Calculated properties

PbMg$_{2}$SiPAs$_{3}$ [P1] by DFT-r2SCAN → orientationally averaged effective hole mass (harmonic average) 0.249 m_e